DFT results

We ran PBEsol on S4 Sc3 [I4/mmm, tetragonal] ((100)-plane biaxial strain: +1.6%, cell clamped out of plane) and found that its density of states N(E) averaged over approximately E<sub>F</sub> ± 0.2 eV is 0.274 states/eV per atom, its strain energy E<sub>s</sub> is 6.924 meV atom⁻¹ and its average in-plane stress (tensile positive) is 3.467 GPa.
When Co4Rh [I4/m] (+2% biaxial strain in the (001) plane) is calculated with WC, the density of states N(E) averaged over approximately E<sub>F</sub> ± 0.2 eV is 1.279 states/eV per atom, the electron spin polarization in an energy window around E<sub>F</sub> is -65.17 % and the maximum site-projected spin moment is 1.803 Bohr magnetons.
When Ag1 Sc2 Zn1 [Fm-3m, cubic] is calculated with HSEsol, the density of states N(E) averaged over approximately E<sub>F</sub> ± 0.2 eV is 0.563 states/eV per atom and the mean magnitude of the group velocity on the Fermi surface is 6.097 10⁵ m/s.
We ran r²SCAN on Ga3 Pt1 Sr1 [I4mm, tetragonal] and found that its density of states N(E) averaged over approximately E<sub>F</sub> ± 0.2 eV is 0.383 states/eV per atom, its ħω_p (directional average) is 5.634 eV, its intraband plasma energy for polarisation parallel to the basal plane is 5.968 eV, its intraband plasma energy for polarisation parallel to the c axis is 4.899 eV, its orientationally averaged ρλ figure of merit is 12.76 10⁻¹⁶ Ω m² and its basal-plane resistivity scaling figure of merit (ρ<sub>0λ</sub>) is 11.18 10⁻¹⁶ Ω m².
We ran PBEsol on Hf2 S1 Se1 Te2 [Imm2, orthorhombic] and found that its density of states N(E) averaged over approximately E<sub>F</sub> ± 0.2 eV is 0.204 states/eV per atom, its Voigt–Reuss–Hill shear modulus is 18.48 GPa, its Young's modulus (Voigt–Reuss–Hill average) is 47.99 GPa, its ν (Hill average) is 0.298, its polycrystalline P-wave velocity is 2.964 km/s and its S-wave velocity of the polycrystalline material is 1.589 km/s.
We ran HSE06 on Sc3InO [Pm-3m] and found that its density of states N(E) averaged over approximately E<sub>F</sub> ± 0.2 eV is 0.490 states/eV per atom.
We ran HSE06 on LuIr [P63/mmc] (-2.4% uniaxial strain along [0001]) and found that its density of states N(E) averaged over approximately E<sub>F</sub> ± 0.2 eV is 0.684 states/eV per atom, its mean magnitude of the group velocity on the Fermi surface is 3.468 10⁵ m/s and its σ (uniaxial, tension positive) is -1.807 GPa.
When Te1 Ti2 [P6<sub>3</sub>/mmc, hexagonal] (lattice parameters set to Pt<sub>2</sub>Te values) is calculated with PBEsol, the density of states N(E) averaged over approximately E<sub>F</sub> ± 0.2 eV is 1.276 states/eV per atom, the electron spin polarization in an energy window around E<sub>F</sub> is 0.08 % and the maximum site-projected spin moment is 0.590 Bohr magnetons.
When As1 Ca2 Cu2 Sb1 [P-6m2, hexagonal] is calculated with LDA, the density of states N(E) averaged over approximately E<sub>F</sub> ± 0.2 eV is 0.185 states/eV per atom, the Voigt–Reuss–Hill shear modulus is 42.09 GPa, the Young's modulus (Voigt–Reuss–Hill average) is 104.7 GPa, the C11 is 167.0 GPa, the C12 is 63.46 GPa and the C13 is 33.72 GPa.
We ran WC on Ca1 Cu1 F6 [R-3, rhombohedral] (under biaxial strain of +0.8% in the (0001) plane) (remark: doubtful: the average over energy may be far from the value at the Fermi level itself, and can even change the other way) and found that its density of states N(E) averaged over approximately E<sub>F</sub> ± 0.2 eV is 0.656 states/eV per atom.
We ran HSE06+D3(BJ) on Pt1 S6 V1 Zr1 [P3m1, trigonal] (lattice parameters set to HfZrPtS<sub>6</sub> values) and found that its density of states N(E) averaged over approximately E<sub>F</sub> ± 0.2 eV is 0.043 states/eV per atom, its electron spin polarization in an energy window around E<sub>F</sub> is 62.76 % and its maximum site-projected spin moment is 1.197 Bohr magnetons.
We ran LDA on Ir1 La1 Pt1 [Imma, orthorhombic] (lattice parameters set to LaIrNi values) and found that its density of states N(E) averaged over approximately E<sub>F</sub> ± 0.2 eV is 0.595 states/eV per atom.